Calculated properties

Q: What does HISS give for O vacancy near the amorphous Al2O3/amorphous InGaZn4O7 interface (3-coordinated site (all Al) in amorphous Al2O3, 4.1 Å away from interface 1) (remark: one site in one model; one charge is only metastable; not converged with the cell's size; the same calculation in HSE06 missed its lab check)?
A: The (+1/0) charge transition level above the a-InGaZn4O7 VBM is 3.53 eV.

Task: estimate the r2SCAN meta-GGA result for an O vacancy with 2 N in place of 2 O beside it near the interface of amorphous HfO2 on amorphous InGaZn4O7 (0.2 Å into the amorphous HfO2 from interface 1) (remark: one site in one model; one charge is only metastable; the glass itself may hold the carrier; the defect moves or rebonds away from this site; the same calculation in HSE06 missed its lab check).
Answer: (+4/+3) charge transition level above the a-InGaZn4O7 VBM 1.59 eV, (+4/+1) charge transition level above the a-InGaZn4O7 VBM 1.47 eV and (+3/+2) charge transition level above the a-InGaZn4O7 VBM 1.59 eV